DFT results

hybrid DFT (HSE06) run on BaCaScNbO6 in F-43m (remark: doubtful: it includes the strain energy of another functional's geometry) finished: mixing energy relative to Ba₂ScNbO₆ and Ca₂ScNbO₆ in the Fm3̄m structure = 10.97 meV/atom